DFT results

Zn6Hg2S6TeSe [Imm2]; PBEsol; mean electron effective mass 0.10 m_e
InAlSe3 [R3m]; r2SCAN+D3(BJ); mean electron effective mass 0.17 m_e